First-principles data

tetragonal MgZnTiO$_4$ in P4$_3$22 | r2SCAN | net magnetic moment: 0.00 μB/atom
orthorhombic HfTiH$_6$ in Pmna | r2SCAN | net magnetic moment: 0.00 μB/atom
cubic Mn$_2$RuOs in Fm$\bar{3}$m | r2SCAN | net magnetic moment: 1.54 μB/atom
GaVMo2O6 in R-3 | r²SCAN+U (remark: the magnetic order is undecided) | net magnetic moment: 0.00 μB/atom
monoclinic molybdenum tetraphosphide in C2/c | r2SCAN | net magnetic moment: 0.00 μB/atom
rhombohedral Ce$_2$Mn$_2$Cu$_6$Zn$_9$ in R$\bar{3}$m | PBE | net magnetic moment: 0.00 μB/atom
KNbO3 in Amm2 | r²SCANh | net magnetic moment: 0.00 μB/atom
Tl3TaSe6 in C2 | r2SCAN | net magnetic moment: 0.00 μB/atom
CuCd(OH)4 in Pm | r²SCAN+D4 | net magnetic moment: 0.00 μB/atom
monoclinic Na$_3$RuO$_4$ in C2/m | r2SCAN | net magnetic moment: 0.00 μB/atom
monoclinic BeB$_2$S$_4$ in Pc | HSEsol | net magnetic moment: 0.00 μB/atom
monoclinic Li$_2$Lu$_2$FeO$_5$ in Cm | r²SCAN+U | net magnetic moment: 0.00 μB/atom